Simulation summary

Li₅GaS₄ (P2₁/m)
functional: DFT-r2SCAN
nearest neighbours (Ga–S): 2.27 Å
nearest neighbours (Li–S): 2.38 Å